Computed values

| Formula | Space group | Case | Functional | Result |
|---|---|---|---|---|
| Sc2Se3 | Fddd | neutral Se vacancy, Se-rich | r²SCAN | formation energy E_f 3.55 eV |
| Bi4Te5S | R-3m | (10-17) surface | r²SCAN+rVV10 | surface energy 0.47 J/m2 |
| Bi3InO6 | R-3 | - | evGW0 | calculated energy band gap 3.76 eV |
| Nd8Cr7IrO24 | P-1 | - | r²SCAN+U | average volume per atom 11.7 Å³/atom |
| Bi7CaHO24Ti6 | P1 | no spin | r²SCAN | mass density 7.37 g/cm3; cohesive energy 5.35 eV per atom |
| ScVSi | P4/nmm | (001) surface | RPA, on RPBE's structures | ΔE_ads of CO at the RPA level -1.30 eV |
| Se2TeZn3 | Cc | - | an optimally tuned hybrid (PBE-based, with a spin-orbit correction) | offset of the lowest direct gap above the band gap, calculated with the optimally tuned hybrid 0.00 eV |
| Ba8O32Sr23V | P4/mmm | - | r²SCAN | shear modulus G 51 GPa; E-modulus 128 GPa |
| CaCrO8P2 | C2/m | - | r²SCAN+U | E_form -2.64 eV per atom |
| wurtzite BP | P63mc | - | the study of doping limits (r²SCAN, against HSE06's band edges) | n-type Fermi-level pinning position below the conduction band edge -0.83 eV; p-type dopability limit above the valence band edge -1.19 eV |
| double perovskite Lu2MnNiO6 | - | - | r²SCAN+U+rVV10 | E_form -2.85 eV per atom |
| Nb5Si4(110) | P41212 | - | r²SCAN | surface energy 1.74 J/m2 |